Computed values

cubic ZrC (zirconium carbide) (Fm-3m), Au_Zr, rich limits from the elemental reference phases or the onset of spontaneous vacancy formation, neglecting secondary compound phases
functional: r²SCAN
remark: not checked against measurements
dissolution energy of Au from bulk Au (Zr-rich): 6.16 eV
dissolution energy of Au from bulk Au (C-rich): 5.01 eV

cubic CoSi2 (cobalt disilicide) (Fm-3m), F_i, minimum-energy position, for HF decomposing to dissolved F and free H2
functional: PBEsol on rescaled r2SCAN geometries
remark: not checked against measurements
dissolution energy neglecting zero-point vibrations: 2.22 eV
ZPE-corrected solution energy (ZPE from r2SCAN): 2.16 eV

tetragonal MoSi2 (molybdenum disilicide) (I4/mmm), O_i, O incorporated from H2O with loss of H2, at its preferred site coordinated to 2 Si and 2 Mo
functional: RPBE on rescaled r2SCAN geometries
remark: not checked against measurements
dissolution energy neglecting zero-point vibrations: 3.80 eV
ZPE-corrected solution energy (ZPE from r2SCAN): 3.61 eV

an extra W atom in amorphous GeSe, charge 0, mean over cells' lowest sites
functional: r2SCAN+rVV10 on r2SCAN geometries
remark: not checked against measurements; a learned potential made the glass
solution energy referenced to bulk W: 1.05 eV
insertion energy relative to an isolated W atom: -7.30 eV

hexagonal WC (tungsten carbide) (P-6m2), Re_W, rich limits from the elemental reference phases or the onset of spontaneous vacancy formation, neglecting secondary compound phases
functional: optB86b-vdW on r2SCAN geometries
remark: not checked against measurements
dissolution energy of Re from bulk Re (W-rich): 0.18 eV
dissolution energy of Re from bulk Re (C-rich): -0.31 eV

orthorhombic IrSi (iridium monosilicide) (Pnma), Na_Ir, rich limits from the elemental reference phases or the onset of spontaneous vacancy formation, neglecting secondary compound phases
functional: PBEsol on r2SCAN geometries
remark: not checked against measurements
dissolution energy of Na from bulk Na (Ir-rich): 2.45 eV
dissolution energy of Na from bulk Na (Si-rich): 1.00 eV

Ta2AlC (P63/mmc), Re on Ta's site
functional: PBEsol on r2SCAN geometries
remark: not checked against measurements
dissolution energy of Re with elemental bulk Re and Ta as reference states: 1.48 eV

Co interstitial in a-Al2SiO5, q = +2 e, Fermi level in mid-gap, arithmetic mean over the global-minimum sites of the cells
functional: PBEsol on r2SCAN geometries
remark: not checked against measurements; a learned potential made the glass
solution energy referenced to bulk Co: 2.51 eV
insertion energy relative to an isolated Co atom: -3.31 eV

Ti2AlC (P63/mmc), P trapped at a vacancy of C, P next to 6 Ti, including the vacancy's formation, P taken from PH3 with release of H2, removed C referred to the pure element
functional: PBEsol on rescaled r2SCAN geometries
remark: not checked against measurements
dissolution energy neglecting zero-point vibrations: 0.89 eV
ZPE-corrected solution energy (ZPE from r2SCAN): 0.74 eV

HfB2 (P6/mmm), Li on Hf's site
functional: RPBE on r2SCAN geometries
remark: not checked against measurements; may not be converged with the cell's size
dissolution energy of Li with elemental bulk Li and Hf as reference states: 2.44 eV

cubic AuAl2 (purple plague) (Fm-3m), Cd_Al, rich limits from the elemental reference phases or the onset of spontaneous vacancy formation, neglecting secondary compound phases
functional: PBEsol on r2SCAN geometries
remark: not checked against measurements
dissolution energy of Cd from bulk Cd (Au-rich): 0.05 eV
dissolution energy of Cd from bulk Cd (Al-rich): 0.73 eV

MoP (P-6m2), Fe on P's site, rich limits set by the pure elements or spontaneous vacancies, ignoring other compounds
functional: PBEsol on r2SCAN geometries
remark: not checked against measurements
dissolution energy of Fe from bulk Fe (Mo-rich): 1.84 eV
dissolution energy of Fe from bulk Fe (P-rich): 3.37 eV

Ni3Si (Pm-3m), Ar trapped at a vacancy of Ni, Ar next to 11 Ni and 1 Si, one Si atom moved from its own site to a site of Ni, including the vacancy's formation, Ar taken from Ar gas, removed Ni referred to the pure element
functional: RPBE on rescaled r2SCAN geometries
remark: not checked against measurements
dissolution energy neglecting zero-point vibrations: 8.55 eV
ZPE-corrected solution energy (ZPE from r2SCAN): 8.59 eV

hexagonal Ti5Si3 (pentatitanium trisilicide) (P63/mcm), Ir_Si
functional: r²SCAN
remark: not checked against measurements
dissolution energy of Ir with elemental bulk Ir and Si as reference states: 0.77 eV

trigonal W2C (ditungsten carbide) (P-31m), one O atom captured by the W monovacancy, relative to the vacancy-free host, O adjacent to 3 W and 1 C, H2O as O source and H2 as by-product, pure W as reservoir for the removed W
functional: r2SCAN+rVV10 on rescaled r2SCAN geometries
remark: not checked against measurements
dissolution energy neglecting zero-point vibrations: 2.06 eV
ZPE-corrected solution energy (ZPE from r2SCAN): 1.85 eV

tetragonal Ta4N3 (I4/mmm), Sb_i, vacancy-ordered rock-salt structure
functional: RPBE on r2SCAN geometries
remark: not checked against measurements
solution energy of Sb relative to bulk Sb: 7.75 eV

Y interstitial in a-W4N, initially placed in the largest voids and relaxed, averaged over sites
functional: r²SCAN
remark: not checked against measurements; a learned potential made the glass
solution energy referenced to bulk Y: 0.62 eV

cubic NbC (niobium carbide) (Fm-3m), Ge_C
functional: RPBE on r2SCAN geometries
remark: not checked against measurements; the ideal crystal is unstable in this method
Ge impurity formation energy, referenced to bulk Ge and diamond: 3.62 eV

an extra Ta atom in hydrogenated amorphous silicon nitride (SiN:H) with 20% H, charge 0, mean over cells' lowest sites
functional: HSE06 on r2SCAN geometries
remark: not checked against measurements; the glass is a bond-switching model; the glass settled further in some cells
insertion energy relative to an isolated Ta atom: -5.70 eV

orthorhombic TiSi (titanium monosilicide) (Pnma), W_i
functional: r²SCAN
remark: not checked against measurements; it pushes an atom of Si off its site
solution energy of W relative to bulk W: 5.92 eV

trigonal Ta2N (ditantalum nitride) (P-31m), Ca_Ta, rich limits from the elemental reference phases or the onset of spontaneous vacancy formation, neglecting secondary compound phases
functional: optB86b-vdW on r2SCAN geometries
remark: not checked against measurements
dissolution energy of Ca from bulk Ca (Ta-rich): 1.31 eV
dissolution energy of Ca from bulk Ca (N-rich): -0.24 eV

trigonal Ta2C (tantalum hemicarbide) (P-3m1), Rh_C, rich limits from the elemental reference phases or the onset of spontaneous vacancy formation, neglecting secondary compound phases
functional: PBEsol on r2SCAN geometries
remark: not checked against measurements
dissolution energy of Rh from bulk Rh (Ta-rich): 4.32 eV
dissolution energy of Rh from bulk Rh (C-rich): 6.32 eV

orthorhombic Ni2Si (dinickel silicide) (Pnma), Bi_Si, rich limits from the elemental reference phases or the onset of spontaneous vacancy formation, neglecting secondary compound phases
functional: optB86b-vdW on r2SCAN geometries
remark: not checked against measurements
dissolution energy of Bi from bulk Bi (Ni-rich): 1.92 eV
dissolution energy of Bi from bulk Bi (Si-rich): 3.53 eV

extra Sc atom in OSG (SiCOH) with a CH3:Si ratio of 1:3, q = +2 e, Fermi level in mid-gap, arithmetic mean over the global-minimum sites of the cells
functional: DD-PBE0 on r2SCAN geometries
remark: not checked against measurements; the glass is a bond-switching model
insertion energy relative to an isolated Sc atom: -4.09 eV

cubic W (tungsten) (Im-3m), Rh_W
functional: PBEsol on r2SCAN geometries
remark: not checked against measurements
solution energy of Rh relative to bulk Rh: 0.89 eV

trigonal Nb2N (diniobium nitride) (P-31m), Y_Nb, rich limits from the elemental reference phases or the onset of spontaneous vacancy formation, neglecting secondary compound phases
functional: r²SCAN
remark: not checked against measurements
dissolution energy of Y from bulk Y (Nb-rich): 0.48 eV
dissolution energy of Y from bulk Y (N-rich): -1.10 eV

cubic V (vanadium) (Im-3m), Cl_i, most stable position, Cl coordination: 6 V, Cl source: Cl2(g)
functional: r²SCAN
remark: not checked against measurements; run without spin, though r2SCAN would give the crystal moments
dissolution energy neglecting zero-point vibrations: 0.73 eV
ZPE-corrected solution energy: 0.79 eV

amorphous GeSe2, one H2O molecule, at one cell's lowest site, centred 2.98 Å from the nearest atom of the undisturbed glass, closest contact H to Se 2.59 Å
functional: rev-vdW-DF2 on r2SCAN+rVV10 geometries
remark: not checked against measurements; a learned potential made the glass
dissolution energy (referenced to the free gas, negative if favorable): -0.48 eV

V interstitial in a-Ti35Al15N50, initially placed in the largest voids and relaxed, averaged over sites
functional: RPBE on r2SCAN geometries
remark: not checked against measurements; a learned potential made the glass
solution energy referenced to bulk V: 0.61 eV

tetragonal Ta4N5 (I4/m), Pt_Ta, rich limits from the elemental reference phases or the onset of spontaneous vacancy formation, neglecting secondary compound phases
functional: optB86b-vdW on r2SCAN geometries
remark: not checked against measurements
dissolution energy of Pt from bulk Pt (Ta-rich): 5.54 eV
dissolution energy of Pt from bulk Pt (N-rich): 2.98 eV

Mo3Si (Pm-3n), Zr on Mo's site, rich limits set by the pure elements or spontaneous vacancies, ignoring other compounds
functional: RPBE on r2SCAN geometries
remark: not checked against measurements
dissolution energy of Zr from bulk Zr (Mo-rich): -0.04 eV
dissolution energy of Zr from bulk Zr (Si-rich): -0.45 eV

cubic AlSc (Pm-3m), Co_Al, rich limits from the elemental reference phases or the onset of spontaneous vacancy formation, neglecting secondary compound phases
functional: r²SCAN
remark: not checked against measurements
dissolution energy of Co from bulk Co (Sc-rich): -0.94 eV
dissolution energy of Co from bulk Co (Al-rich): 0.04 eV